{"compound": "IrCs2ClBr5", "space_group": "I4mm, #107", "system": "Fe_Ir, 1/4 substitution", "method": "r²SCAN+rVV10", "N(E) within ~0.4 eV of E_F [states/eV per atom]": 0.605, "spin polarization P close to the Fermi level [%]": -30.62, "net spin magnetic moment per cell [Bohr magnetons]": 8.458, "maximum local spin moment [Bohr magnetons]": 3.901}